With r2SCAN, we obtain for a silicon interstitial in cobalt disilicide (CoSi₂) [No. 225] (remark: this method missed its lab check on diffusion in compounds; its lowest form is Si on Co's site plus Co interstitial) a migration barrier of 2.88 eV, an activation energy of diffusion, formation plus migration (stoichiometric crystal at 300 °C) of 4.34 eV and a migration barrier counted from the lowest metastable state on its path of 1.96 eV. With r2SCAN+rVV10, we obtain for layered hexagonal (held flat) Al0.83Sc0.17N with compensating vacancies on 2.08% of the cation sites and compensating vacancies on 2.08% of the N sites (fully relaxed Al₃₉Sc₈N₄₇ supercell, one special quasi-random structure) an effective coordination number of Al of 4.4, a mean bond length of Al of 1.946 Å, an effective coordination number of Sc of 4.7, a mean bond length of Sc of 2.094 Å, an effective coordination number of N of 4.4 and a mean bond length of N of 1.964 Å. With RPBE//rev-vdW-DF2, we obtain for the reaction SiI3N(C(CH3)(NCH3))(CH3)* → SiI2N(C(CH3)(NCH3))(CH3)* + I* on Sc/Si-terminated ScSi(010) (axes c < a < b) (remark: it probably has a faster way to split; no saddle, as the path falls straight to the products; a reactant or product has no intact minimum; further bonds break past the saddle) an energy of the proposed path's top relative to the gas-phase reactant of -0.75 eV. Calculations on a Zn atom (bonded to 5 O; to 4 O without the defect; 3.08 Å from the defect) at interstitial H (charge -1; as a hydroxyl; nearest metals In at 2.6 Å, In at 2.7 Å, In at 2.8 Å, In at 2.8 Å and Zn at 3.1 Å) in non-crystalline In–Ga–Zn oxide with [In]:[Ga]:[Zn] = 4:2:3 with LAK on r2SCAN geometries (remark: such values missed their lab check; a learned potential made the glass; it may ionize in a larger cell; metals trap two of the electrons, and in HSE06 such forms are almost never as stable as charge +1; includes a lasting rearrangement of the glass; the sign means little, as η is near 1) yield a quadrupole coupling C_Q of ⁶⁷Zn of -14.6 MHz. Calculations on CH₂C(CH)NC(CH₃)NC(CH₂)CH₂ on Ni-terminated delta-Ni₂Si(100) (axes b < a < c) with optB88-vdW//rev-vdW-DF2 (remark: the same calculation in rev-vdW-DF2 missed its lab check) yield a formation energy (against CH4(g), NH3(g) and H2(g)) of 8.26 eV. Calculations on bcc W Σ9(114)[11̄0] STGB (interstitial B at the boundary) (1 B atom per 0.21 nm² of GB, loaded normal to the GB at 0 K, lateral dimensions fixed, 34-site bicrystal, minimum width 4.5 Å, GB spacing 13 Å, strain relative to the clean bicrystal length, tension positive) with RPBE yield a normal stress (at 0% strain) of -4.5 GPa, a normal stress (at 3% strain) of 8.5 GPa, a normal stress (at 6% strain) of 19.2 GPa, a normal stress (at 9% strain) of 27.5 GPa, a normal stress (at 12% strain) of 33.5 GPa and a normal stress (at 15% strain) of 37.8 GPa. Calculations on a stack of Al2O3/SiO2 on Si(001) (interface 4, the lower (001) face of Si against SiO2) with r2SCAN (remark: one small model of the interface; the same calculation in HSE06 missed its lab check) yield a valence band offset (VBM of Si less that of amorphous SiO2) of 3.06 eV and a conduction band offset (CBM of amorphous SiO2 less that of Si) of 2.55 eV. With ωB97M-V//ωB97X-D3(BJ), we obtain for gaseous GaCl2 (name: gallium dichloride) (remark: not checked against measurements) a vertical ionization energy of 9.32 eV, an adiabatic ionization energy of 8.13 eV, a vertical electron affinity of 2.43 eV, an adiabatic electron affinity of 3.11 eV and an anion vertical detachment energy of 3.68 eV. Calculations on a nickel atom occupying a hafnium lattice site in monoclinic hafnium oxide (charge +1, spin 1/2, about C1 symmetry, nucleus: Ni with 6 O at 1.84 to 2.06 Å, part of the defect, 1.95 Å from the atom with the most spin) with PBEsol on HSE06 geometries (remark: transition-metal guests' couplings missed their lab check; a lower, rearranged state exists; the ground state is unsure; the orbital term is left out, and may be large) yield an axial ⁶¹Ni hyperfine coupling b (A∥ = a + 2b) of -2.18 MHz. Calculations on the gas-phase dissociation BF(OH)2⁺ → BF(OH) + OH⁺ with ωB97M-V//ωB97X-D3(BJ) (remark: not checked against measurements) yield a dissociation energy at 0 K of 7.21 eV. Calculations on a surface N atom (bonded to 2 H and Si, and to Hf of the adsorbate; 0.2 Å above the adsorbate-free surface's top heavy atom) beside the adsorbed product of the step N-H* + Hf(NEt2)4 → N-Hf(NEt2)3* + HNEt2 on β-Si₃N₄(0001) slab terminated by 6.0 NH₂ and 6.0 NH per square nanometer of surface (θ = 0.67 nm⁻²) with r2SCAN ΔSCF on r2SCAN+rVV10 geometries (remark: its lab check passed, but had no case like this; the product may have lower forms) yield a core-level N 1s binding energy (from the vacuum level of the adsorbate-free surface, calibrated to one measured line) of 402.52 eV, a core-level N 1s binding-energy shift (relative to the substrate's own line) of 2.10 eV, an initial-state part of the N 1s shift (relative to the substrate's own line) of 1.47 eV and a final-state (screening) part of the N 1s shift (relative to the substrate's own line) of 0.63 eV. With r2SCAN+rVV10, we obtain for the polar Pca2₁ phase of ZrO₂ with 6.25 cat.% Nb and N on 3.12% of anion sites (fully relaxed Zr₃₀Nb₂O₆₂N₂ supercell, one special quasi-random structure) an effective coordination number of Nb of 6.2, a mean bond length of Nb of 2.052 Å, an effective coordination number of Zr of 6.7, a mean bond length of Zr of 2.147 Å, an effective coordination number of O of 3.4 and a mean bond length of O of 2.140 Å. Calculations on H2O adsorbed on a full inhibitor layer of 1,2,4-triazole (bound by triazole + OH* → C2H2N3* + H2O; 3.4 per nm²) on a-SiO₂ (4.1 OH/nm²) (in-plane cell area 1.45 nm²) with r2SCAN+rVV10 (remark: one patch of a glass that a learned potential made; the slab has a lower form) yield a change in the cell's dipole moment on adsorption (positive if its positive end points outward) of 0.30 e Å, a zero-point correction to the adsorption energy of 0.12 eV and a harmonic entropy of adsorption (250 °C, 1 bar) of -165 J/(mol K). With RPBE, we obtain for Cr at the Σ7 (21-30)[0001] symmetric tilt grain boundary in hcp Ru (one solute atom per 0.61 nm²) (remark: the same calculation in r2SCAN missed its lab check) a segregation energy from a substitutional site in bulk Ru (negative if bound) (most stable site) of -0.13 eV. Calculations on the reaction CoBr₂⁺(g) → CoBr⁺(g) + Br(g) with ωB97M-V//ωB97X-D3(BJ) (remark: not checked against measurements; a ground state's spin is unsure) yield a dissociation energy at 0 K of 1.63 eV. With RPBE//r2SCAN+rVV10, we obtain for Mo(CO)6 adsorbed on Mo(110) (clean surface) (in-plane cell area 1.12 nm²) (remark: not checked against measurements; the adsorbed molecule has a nearly broken bond) a molecular adsorption energy (negative if bound) of -2.22 eV. With DD-PBE0 on HSE06 geometries, we obtain for a nitrogen atom occupying an oxygen lattice site in monoclinic zirconia [No. 14] (charge +2, spin 1/2, on the O site with 3 Zr at a mean 2.09 Å, about C1 symmetry, nucleus: Zr with 6 O at 2.06 to 2.27 Å and 1 N at 2.26 Å, 2.26 Å from the atom with the most spin) a quadrupole coupling eQVzz/h of ⁹¹Zr of 21.0 MHz and a net spin on the atom (in its Voronoi cell) of -0.005 electrons. Calculations on [WO₂(C₆H₅O)(OH)(H₂O)₂] (solvent: water) (distorted octahedral, singlet, ligand bound by 1 phenolic O; ligand, in any protonation state: phenolate) with B3LYP-D4/C-PCM with no outer waters yield a O-H bond length of the most positive H of 0.971 Å, a zero-point energy of 429.3 kJ/mol and a coordination number of W of 6. With r2SCAN+rVV10, we obtain for the Fe_Ti–V_O defect dipole at a (100) 180° ferroelectric domain wall in tetragonal PbTiO₃ (with a and b clamped to SrTiO3, charge +1, defect at (0.5, 0.5, 0.5) and (0.5, 0.5, 0) of the non-polar parent's cell, one defect per 65 Å² of wall) a shortest bond of Fe (at its best place at the wall) of 1.91 Å, a Bader charge of Fe (at its best place at the wall) of 1.81 e, a magnetic moment of Fe (at its best place at the wall) of 4.02 μB, a shortest bond of Fe (in its preferred domain) of 1.94 Å, a Bader charge of Fe (in its preferred domain) of 1.80 e and a magnetic moment of Fe (in its preferred domain) of 4.02 μB. With B2GP-PLYP-D3(BJ)//ωB97X-D3(BJ), we obtain for dissociative electron attachment to gas-phase TaO₂Cl yielding TaO₂⁻ + Cl (remark: not checked against measurements) a thermochemical threshold energy at 0 K of 2.41 eV. Calculations on the reaction Al(EtCp)(CH3)* → Al(EtCp)* + CH3* on Al/Ni-terminated NiAl(110) with optB88-vdW//rev-vdW-DF2 (remark: this method puts whole depositions too far uphill) yield a reaction energy (each species adsorbed separately) of 0.05 eV. With LDA, we obtain for P42/nmc tetragonal Hf₀.₅Zr₀.₅O₂, Ba on 9.38% of cation sites, compensating O vacancies on 4.69% of O sites (fully relaxed Zr₁₅Hf₁₄Ba₃O₆₁ supercell, one special quasi-random structure) (remark: the same calculation in r2SCAN+rVV10 missed its lab check; a more distorted form of the stress-free polar phase is lower; the tetragonal cell is distorted, and is tetragonal only on average) an energy relative to the polar Pca21 phase of -56.3 meV per formula unit. With rev-vdW-DF2, we obtain for an ordered monolayer of the alkene C4H8 (Si-H* + R-CH=CH2 → Si-CH2CH2R*, R = ethyl) on H/Si(111) (1 ML, on-top sites) (2-molecule cell, 5.21 molecules/nm²) (remark: this kind of calculation missed its lab check; such changes were mostly too negative) a change in work function on coating (the step in the vacuum level, with no band bending) of -0.90 eV. With r2SCAN+rVV10, we obtain for HCOOH(ads) on clean Ir(111) (associative (non-dissociative) adsorption at 0.98 nm⁻²) a net Bader charge on the adsorbate of 0.02 e and a work function change on adsorption of -0.80 eV. With ωB97M-V/SMD//B3LYP-D4, we obtain for the aqueous species Sn(OH)₃–OIn(OH)₂(H₂O) (starting structure, before any attack on the bond at the dash) a Sn-O Wiberg bond order (bond to the leaving group) of 0.81, an intrinsic atomic orbital charge on the central Sn of 2.01 e, an intrinsic atomic orbital charge on the leaving O of -1.06 e, a HOMO energy of -10.721 eV and a LUMO energy (may be a diffuse state) of -0.364 eV. Calculations on P42/nmc tetragonal Hf₀.₂₅Zr₀.₇₅O₂, Gd on 12.5% of cation sites, compensating O vacancies on 3.12% of O sites (fully relaxed Zr₂₁Hf₇Gd₄O₆₂ supercell, one special quasi-random structure) with r2SCAN+rVV10 (remark: the tetragonal cell is distorted, and is tetragonal only on average) yield an effective coordination number of O of 3.4 and a mean bond length of O of 2.167 Å. With DD-r2SCAN, we obtain for interstitial carbon in monoclinic gallium oxide (spin magnetic moments of 0 and 1 μB in charge states +2 and +1, respectively) (remark: one charge is never the lowest (negative U); the host also self-traps holes; such values missed their lab check) a vertical emission energy if radiative (hole capture at charge +1) of 2.85 eV. With ωB97M-V//ωB97X-D3(BJ), we obtain for the gas-phase dissociation CH3C≡CH → CH2C≡CH + H (parent molecule: propyne) (remark: not checked against measurements) a bond dissociation energy at 0 K of 3.85 eV. With PBE0-D3(BJ), we obtain for the gas-phase reaction AlMe3 + H2S → AlMe2(SH) + CH4 a magnitude of the transition state's imaginary frequency of 910 cm-1, a S-H distance in the transition state (breaking bond) of 1.560 Å, a Al-C distance in the transition state (breaking bond) of 2.088 Å, a C-H distance in the transition state (forming bond) of 1.584 Å and a Al-S distance in the transition state (forming bond) of 2.451 Å. Calculations on wurtzite GaN with Be on 12.5% of the cation sites and compensating vacancies on 4.17% of the N sites (stress-free, one quasi-random Ga42Be6N46 cell) with r2SCAN (remark: not checked against measurements) yield an electromechanical coupling kt² of 1.4 %. Calculations on the reaction Zr(hfac)2* + 2 F* → Zr vacancy + ZrF2(hfac)2(g) at a top Zr atom (originally bonded to already come out onto the surface, 6.4 Å from its site, and has 6 F) on fluorinated m-ZrO₂(1̄11) with 18.0 F/nm² (1.33 nm² supercell with the surface rebuilt) with r2SCAN+rVV10 (remark: not checked against measurements; crowded by its periodic images; the surface has many rebuilt forms, and lower ones may exist; the surface is metastable, as it has a lower form) yield a desorption energy of the etch product of 3.28 eV. Calculations on gaseous SiH3(NiPr2) (name: (diisopropylamino)silane (DIPAS)) with ωB97X-D3(BJ) yield a shortest Si-H distance (center to ligand) of 1.486 Å, a longest Si-H distance (center to ligand) of 1.496 Å, a Si-N distance of 1.716 Å, a smallest H-Si-H angle of 107 degrees, a largest H-Si-H angle of 110 degrees and a smallest H-Si-N angle of 108 degrees.